Calculated properties

Crystal; Symmetry; System; Theory; Remark; Result
diamond-cubic Ge; Fd-3m; interstitial Mn, at the measured lattice, charge +2, spin 5/2, about Td symmetry, nucleus: Ge with 4 Ge at 2.45 to 2.52 Å and 1 Mn at 2.58 Å, 2.58 Å from the atom with the most spin, mean of 4 alike; HSE06; -; "atomic spin population (Voronoi partitioning) 0.033 electrons; s-projected spin magnetization within the atom's PAW sphere -0.001 electrons; spin-up minus spin-down p occupation in the atom's PAW sphere 0.009 electrons; integrated d spin density inside the atomic PAW sphere 0.004 electrons"
ferroelectric o-phase (Pca21) ZrO2 (001) layer between two grounded Mo (110) contacts; -; 8 cation planes thick, bcc Mo strained to fit the film, abrupt single-domain model, polarization counted from cubic fluorite, with 1/2 F added for each outermost cation at its top interface, polarized away from the top interface; LDA on r2SCAN+rVV10 geometries; the same calculation in HSE06 missed its lab check; "EC − EF at the interface that the polarisation points away from 1.18 eV; Φn (P pointing toward the interface) 1.14 eV; p-type SBH (polarization away from the interface) 2.63 eV; p-type Schottky barrier with polarisation pointing towards the interface 2.67 eV"
clean Ni(111); -; ordered monolayer of the thiol C18H38S (R-SH → RS* + ½ H2, R = octadecyl), molecular coverage 3.85 nm⁻², 1 per periodic cell; rev-vdW-DF2; "this kind of calculation missed its lab check; such changes were mostly too negative"; work function difference (coated minus uncoated) -1.82 eV
a-In–Ga–Zn–O with cation ratio In:Ga:Zn = 3:2:1; -; O atom (neighbours Ga at 1.88 Å (which has 5 O), Zn at 1.98 Å (4 O), In at 2.12 Å (6 O), Ga at 2.22 Å (5 O)), quenched sample no. 4, free of defects; r2SCAN; "not checked against measurements; a learned potential made the glass"; initial-state O 1s core-level binding energy shift relative to the O average in the defect-free film -0.09 eV
GaN(10-10), with one NH2 on each top Ga and one H on each top N; -; band of the wag of NH2 bonded to Ga (2 modes per cell) at the reacting site before the step N-H* + SiMe3(NMe2) → N-SiMe3* + HNMe2, 1.0 nm² cell; PBEsol; -; intensity-weighted ⟨ν̃_harm⟩ 700 cm^-1
W; Im-3m; vacancy-assisted Cd migration, substituting for W, as a complex with a vacant W site; RPBE on r2SCAN geometries; the same calculation in r2SCAN missed its lab check on differences between solutes; "Q with thermal equilibrium vacancies 4.45 eV; activation energy of diffusion at a fixed vacancy concentration 1.21 eV"
hydroxyl-covered (0001) face of alpha-Al2O3 bearing 15.3 bridged OH groups per square nanometre; -; "C atom (in a molecule with no bond to the surface; bonded to 3 H and Si; one of 3 alike) of intact adsorbed SiMe3(NEt2), at a coverage of 0.73/nm²"; HSE06 ΔSCF on r2SCAN+rVV10 geometries; its lab check passed, but had no case like this; C 1s core-level binding energy (CLBE, from the surface's pre-adsorption vacuum level, aligned to one measured peak) 289.00 eV
zinc-blende InP; -; P-P pair (P(In)–P(In)), charge -1, spin 1/2, about C1 symmetry, nucleus: P with 2 P at 2.23 to 2.24 Å, part of the defect and with the most spin; DD-PBE0 on HSE06 geometries; "this charge is never the stable one; the isotropic part lacks core polarization"; "³¹P Fermi contact hyperfine constant 498 MHz; dipolar ³¹P hyperfine coupling T (A∥ = A_iso + 2T) 130 MHz"
polar Pca2₁ HfO2 with cation-site fractions of 6.25% La and 6.25% P; -; zero stress, one Hf28La2P2O64 SQS supercell, best unconstrained minimum-energy path found for switching 32 f.u.; HSE06 on r2SCAN+rVV10 geometries; the polar phase is strongly distorted; theoretical band gap (at the transition state) 5.62 eV
polar Pca2₁ phase of HfO2 doped with N on 3.12% of anion sites and compensated by vacancies on 1.56% of O sites; -; (111) film at 0% biaxial strain (Hf32O61N2 cell), homogeneous polar-to-reversed-polar path via tetragonal symmetry; LDA; not checked against measurements; "switching barrier Eb 63.9 meV per formula unit; energy of the switched state relative to the initial state, with the dopant sites unchanged 14.7 meV per formula unit; Ps along c (ΔP/2) 52.6 μC/cm2"
V_O–2H complex near the o-Hf0.5Zr0.5O2(100)/a-SiO2 interface; -; z = 0.6 Å into amorphous SiO2, with z = 0 at interface 1; HISS; "one site in one model; the same calculation in HSE06 missed its lab check"; trap level Et(+2/0) referenced to EV of orthorhombic Hf0.5Zr0.5O2 4.63 eV
ordered Mg0.25Zn0.75Se; P-43m; H at the Se position, ordered phase of the alloy; DD-RSH-CAM; this method missed its lab check; "transition level ε(1+/1−) measured from the VBM 2.63 eV; transition level ε(1+/1−) measured down from the CBM 0.74 eV"
hydroxylated α-cristobalite SiO2(101) (single silanols, 4.9 OH/nm²); -; "band of the C-C stretch of CH bonded to two C and Hf (mixed with the rock of CH3 bonded to N; the lower in wavenumber of 2 such; one mode per cell) at the reacting site before the step O-Hf(C5H5)(NMe2)2* → O-HfH(C5H5)(NMe2)* + MeN=CH2 (earlier: HfCp(NMe2)3 binds at O-H and loses NMe2 as HNMe2), computational cell 1.6 nm² in area"; PBEsol; not checked against measurements; integrated IR absorption intensity per cell, polarised along the surface normal 0.5 km/mol
a single Co adatom on bare β-Si3N4(0001); -; -; transition-state theory on rev-vdW-DF2 with r2SCAN+rVV10's prefactor; "the same calculation in r2SCAN+rVV10 missed its lab check on barriers; the adatom is metastable, as it's lower once it enters or rearranges the surface; the surface is metastable, as it has a lower form"; "hopping rate per path in the easiest direction at 25 °C 4.6e-13 s⁻¹; hopping rate per path in the easiest direction at 100 °C 4.8e-08 s⁻¹; hopping rate per path in the easiest direction at 250 °C 0.025 s⁻¹; hopping rate per path in the easiest direction at 400 °C 38 s⁻¹"
the aqueous cleavage of the Si-O bond of Si(OH)2F-OH by F⁻; -; 3 further explicit waters, etchant at 1 mol/L, associative path; LC-ωPBE-D3(BJ)/SMD//B3LYP-D4; this method missed its lab check; "Gibbs free energy of the reactant complex relative to the separated reactants at 25 °C 7.7 kJ/mol; Gibbs energy of the addition intermediate at 25 °C measured from the isolated reactants 9.2 kJ/mol; G_rel of the product complex (25 °C, reference: infinitely separated reactants) 28.1 kJ/mol"
h-BN; P6_3/mmc; H-Mg pair (H(i)–Mg(B)), at the measured lattice, charge 0, atom: N with 2 B at 1.39 to 1.40 Å and 1 Mg at 1.91 Å, 1.6 Å from the defect; PBEsol ΔSCF on r2SCAN geometries; such values missed their lab check; N 1s binding energy shift with respect to the pristine bulk -2.13 eV